rVV10 run on monoclinic FeC2N2SeS in Cm, No. 8 (remark: not the ground state) finished: electronic density of states near the Fermi level (within about 0.4 eV) = 0.455 states/eV per atom, electron spin polarization in an energy window around E_F = -64.49 %, G_H = 11.38 GPa, VRH-averaged elastic modulus E = 29.58 GPa, maximum zone-centre vibrational frequency of the computational cell = 2048 cm-1, maximum local spin moment = 3.207 μB